Simulation summary

monoclinic ordered Al0.25In0.5Ga0.25N in Cm, no. 8 | GGA-PBE | theoretical electronic band gap 0.7 eV
Li2ZrF6 in P-31m, (10-10) surface, 8.6 Å film | LAK | theoretical electronic band gap 7.6 eV